DFT results

At the revPBE+D3(BJ) level, CaMgCd2Cl8 (P2/m) (1 + 1 superlattice) (remark: doubtful: it includes the strain energy of another functional's geometry) shows a formation energy per atom of -1.73 eV/atom.
According to DFT-LDA, Ta2Nb2Si3Ge (Pm) (remark: doubtful: it includes the strain energy of another functional's geometry) has a formation energy per atom of -0.34 eV/atom.
At the DFT (PBE) level, K4Ag2AsP (Amm2) (1 + 1 superlattice) shows a formation energy per atom of -0.39 eV/atom.
At the DFT-LDA level, a 2D slab of CdF$_2$ (remark: doubtful: it includes the strain energy of another functional's geometry) shows a formation energy per atom of -2.13 eV/atom.
At the MACE-MPA-0 (machine-learned potential) level, tetragonal ZrTaCN (P4/mmm) shows a formation energy per atom of -1.16 eV/atom.
At the AM05 level, trigonal Cd$_2$MnNiS$_4$ (P3m1) (2 + 2 superlattice) (remark: doubtful: it includes the strain energy of another functional's geometry) shows a formation energy per atom of -0.33 eV/atom.
According to PET-OMAD-S (machine-learned potential), InGaAl4P2As4 (Pmm2, no. 25) (superlattice with 2/2 periodicity) has a formation energy per atom of -0.40 eV/atom.
At the DFT-LDA level, HfNbC2 (P-6m2) (remark: doubtful: it includes the strain energy of another functional's geometry) shows a formation energy per atom of -0.54 eV/atom.